## orthorhombic Zr2ZnAl [Amm2], (0 1 0) facet, thickness t = 6.7 Å
r²SCAN+rVV10+SOC results
remark: doubtful: it includes the strain energy of another functional's geometry
surface energy: 1.95 J/m²

## orthorhombic VHf3NbC5 [Imm2], (0 1 0) facet, thickness t = 4.5 Å
PBEsol results
surface energy: 1.91 J/m²